Ba2Co3IrCu2 [Pm, #6] by HSE (remark: doubtful) -> mixing enthalpy with respect to R3m BaIr2Cu and R3m BaCo2Cu -39.30 meV atom⁻¹